We ran r2SCAN + spin-orbit coupling on Zr2MnB2 (space group P4/mbm) and found that its local orbital moment on Zr for spin quantisation along the c axis is -0.011 μ_B, its local orbital moment on Mn for spin quantisation along the c axis is -0.008 μ_B, its μ$_{orb}$ of Zr (spins ∥ [1 $\bar{1}$ 0]) is -0.011 μ_B and its μ$_{orb}$ of Mn (spins ∥ [1 $\bar{1}$ 0]) is 0.002 μ_B.
When SrFeRhO6 (space group P312) is calculated with r2SCAN, the antiferromagnetic-to-paramagnetic transition temperature is 143 K, the T$_{ord}$ (mean field) is 327 K, the Curie–Weiss temperature is -413 K, the spin-wave bandwidth is 73 meV and the spin-wave velocity along the fastest direction is 12 km/s.
We ran r2SCAN on GeNb$_2$O$_6$ (space group Cc, no. 9) and found that its m$_{pol}$ (holes) is 5.4 m_0.
We ran r2SCAN on Rh$_2$Ir$_2$Cu (space group P$\bar{3}$m1, no. 164) and found that its V$_{zz}$(Ir) is 3.00 ×10²¹ V/m², its η$_Q$(Ir) is 0.00, its abs(C$_Q$) for Ir is 59.2 MHz and its max. NQR freq. (Ir) is 29.6 MHz.
When AuI (space group P42/ncm) is calculated with HSE06 + spin-orbit coupling, the Seebeck coefficient at zero doping and 900 K with 1/τ(E) ∝ DOS(E) is 906 μV/K.
We ran r2SCAN+rVV10 on Th2IrI2 (space group C2/m) and found that its V$_{zz}$(Ir) is 19.6 ×10²¹ V/m² and its η$_Q$(Ir) is 0.95.
We ran HSE06 + spin-orbit coupling on mobile electrons in Ag$_3$Co(CN)$_6$ (space group P$\bar{3}$1m, no. 162) and found that its absolute Seebeck coefficient S(T = 300 K) at doping level N = 1e+18 cm⁻³ is -576 μV/K, its absolute Seebeck coefficient S(T = 300 K) at doping level N = 1e+19 cm⁻³ is -380 μV/K, its absolute Seebeck coefficient S(T = 300 K) at doping level N = 1e+20 cm⁻³ is -204 μV/K and its absolute Seebeck coefficient S(T = 300 K) at doping level N = 1e+21 cm⁻³ is -116 μV/K.
When BiAlCrO$_6$ (space group P4$_2$nm, no. 102) is calculated with r2SCAN + spin-orbit coupling, the magnetocrystalline anisotropy coefficient is 0.030 MJ/m³ and the MAE is 0.018 meV per magnetic atom.